First-principles data

molybdenum-doped In2O3 (Ia-3) containing 9.5×10²⁰ cm⁻³ of substitutional Mo_In (3.12% of that sublattice), charge-neutral periodic doping, site bonded to 6 oxygen atoms, cell fixed to the undoped r2SCAN lattice, dopant site symmetry -3, no spin-orbit interaction by TASK on r²SCAN geometries (remark: not checked against measurements; another form is close in energy, and other methods may prefer it) → doping-induced shift of the lowest sublevel of the split conduction band edge (majority spin) -0.278 eV, spectral weight of the lowest sublevel of the split conduction band edge (majority spin) 12 %, doping-induced shift of the second-lowest sublevel of the split conduction band edge (majority spin) 0.100 eV, SW of the second-lowest conduction-band-edge sublevel, majority spin 86 %
SnO2 in the amorphous state, reaction Sn-O + HCl → Sn-Cl + H-O of one molecule with one Sn-O bond, product of attack on Sn with 6 O ligands, at one bond of length 1.92 Å selected for a low TS, leaving O attached to 2 Sn at 140° relative to the bond by r²SCAN+rVV10 (remark: a learned potential made the glass; other bonds change too; the molecule falls apart with no barrier; the attacked bond doesn't fully break) → separation between the Sn under attack and the departing O 2.07 angstrom, distance from the molecule-derived Cl to the attacked Sn site 2.45 angstrom, internuclear distance r from the transferred H to the Cl of the attacking molecule 3.74 angstrom, internuclear distance r from the migrating H to the leaving-group O 0.98 angstrom
initially bare diamond(100), with symmetric dimers (2×1), then modified (added F: 7.9 per nm²), recoil ejection of F from the surface, kick along the outward normal to the F atom, which has 1 F-C bond to the surface and is outermost, 1.01 nm² cell at 0 K by r2SCAN (remark: this method missed its lab check on differences between elements' cohesive energies) → rigid dissociation energy for loss of neutral F (no atoms relaxed) 5.01 eV
CH3CH2OH* dissociating to CH2CH2OH* + H* on Ir(111) at 2.5 Me-amd/nm², 1.61 nm² cell, Me-amd: N,N'-dimethylacetamidinate by RPBE//rev-vdW-DF2 (remark: it binds differently on the clean surface; the clean surface's cell may differ in width) → ΔΔE_TS (covered − clean, each vs. gas phase) 0.61 eV
Y2Si2O7 in the amorphous state, one H2O molecule, at one cell's bottleneck, in a ring of 4 Y, 3 Si and 7 O atoms, centred 1.3 Å from the nearest atom of the undisturbed glass, closest contact H to O 1.39 Å, at the transition state by r²SCAN+rVV10 (remark: a learned potential made the glass; bonds of the glass change; for the intact gas, which may also react with the glass; one of the path's saddles is unconfirmed, so the barrier may be too low; a lower path may be missing; the top is approximate, as no saddle converged) → highest harmonic vibrational wavenumber of the guest in the rigid glass 3730 cm⁻¹, 2nd highest guest harmonic frequency in the frozen-host approximation 2420 cm⁻¹, guest harm. vib. freq. (3rd highest, glass fixed) 1510 cm⁻¹, 4th highest harmonic vibrational wavenumber of the guest in the rigid glass 950 cm⁻¹, 5th highest harmonic vibrational wavenumber of the guest in the rigid glass 840 cm⁻¹, 6th highest harmonic vibrational wavenumber of the guest in the rigid glass 520 cm⁻¹
SrF2(111), reaction Sr* + 2 F* + HBr(g) → Sr vacancy + SrFBr(g) + HF(g) at a top Sr atom (originally bonded to 7 F), 1.29 nm² cell by ωB97M-V//r²SCAN+rVV10 (remark: r2SCAN+rVV10 missed its lab check on which materials etch) → total reaction energy per atom removed 6.38 eV
corundum (Al2O3), vacancy-hafnium pair (V_O–Hf_Al), defect charge of +1 by r2SCAN (remark: such values missed their lab check) → O 1s binding energy shift relative to defect-free bulk in the initial-state approximation (single atom 2.2 Å from the defect centre) 0.80 eV, O 1s binding energy shift relative to defect-free bulk in the initial-state approximation (single atom 2.3 Å from the defect centre) 0.71 eV, average change in oxygen 1s binding energy from its perfect-crystal value for 2 atoms 2.4 Å from the defect center (initial-state approximation) 0.84 eV, O 1s binding energy shift relative to defect-free bulk in the initial-state approximation (single atom 2.7 Å from the defect centre) 0.69 eV, average change in oxygen 1s binding energy from its perfect-crystal value for 2 atoms 2.8 Å from the defect center (initial-state approximation) 0.57 eV, O 1s binding energy shift relative to defect-free bulk in the initial-state approximation (single atom 2.9 Å from the defect centre) 0.51 eV
hydroxylated (-111) surface of monoclinic HfO2 with 2.3 terminal and 2.3 bridging OH groups per nm², O atom (in MoO2; bonded to Mo) of the adsorbed product of the step O-H* + O-MoO2Cl* → (O)2MoO2* + HCl (earlier: MoO2Cl2 binds at O-H and loses Cl as HCl), θ = 0.76 nm⁻² by r²SCAN on r²SCAN+rVV10 geometries (remark: the product may have lower forms) → Bader atomic charge q(O) in the electronic ground state -0.81 e, net Bader charge of the core-ionized oxygen atom, core-hole charge included -0.51 e, Bader electrons gained by the adsorbate upon core-hole creation (overestimates the charge transfer) 0.50